First-principles data

| formula | system | theory | remark | result |
|---|---|---|---|---|
| isolated slab with 6 metal-atom layers built from bulk P21/c Hf0.5Zr0.5O2 in the (010) orientation | interleaved Hf and Zr planes, top and bottom surfaces each with 4 H2O adsorbed per 27 Å² cell | r2SCAN+rVV10 | not checked against measurements; some molecules are loosely bound and turn easily; sensitive to the arrangement of H | mean bond length of oxygen with 3 cation neighbours on the face of lower vacuum level E_vac 2.10 angstrom; average Bader charge of O bonded to 3 cations at the surface with the lower vacuum level -1.31 e; mean bond distance of OH attached to 1 cation on the side with the lower vacuum level 2.06 angstrom; average Bader charge of OH bonded to 1 cation on the surface with the lower vacuum level -0.67 e; ⟨d(OH–cation)⟩ for OH shared by 2 cations (lower-vacuum-level surface) 2.14 angstrom; ⟨q_Bader⟩ for OH coordinated by 2 cations on the lower-E_vac surface -0.68 e |
| free-standing ZrO2 slab (parent phase: polar orthorhombic Pca21, orientation: (011), cation layers: 8) | polarization along c, per 38 Å² cell: 4 H2O on each side, 1 H⁺ removed from the positive side and added to the negative side | r2SCAN+rVV10 | not checked against measurements | mean d(M–O_3c) at the P⁻ surface 2.11 angstrom; average Bader charge of 3-fold cation-coordinated oxygen at the negatively polarized surface -1.31 e; avg. OH–cation bond length (OH bound to 1 cation, negative polar face) 2.13 angstrom; ⟨q_Bader⟩ for OH coordinated by 1 cation on the negative polar face -0.68 e; mean metal–OH distance for OH bonded to 2 metal atoms at the negative polar face 2.22 angstrom; ⟨q_Bader⟩ for OH coordinated by 2 cations on the negative polar face -0.71 e |
| free-standing HfO2 slab (parent phase: polar orthorhombic Pca21, orientation: (011), cation layers: 8) | [001] polar axis, added O coverage of 3 per 37 Å² on each face, bound as peroxide | r2SCAN+rVV10 | not checked against measurements | mean cation–O bond length for 3-coordinate O on the positively polarized surface 2.06 angstrom; average Bader charge of 3-fold coordinated O on the positive polar surface -1.29 e; mean bond length of peroxide O bound to 1 cation (at the polarization's positive face) 2.02 Å; mean Bader charge of peroxide O bound to 1 cation (at the polarization's positive face) -0.53 e; mean bond length of peroxide O bound to 2 cations (at the polarization's positive face) 2.21 Å; mean Bader charge of peroxide O bound to 2 cations (at the polarization's positive face) -0.68 e |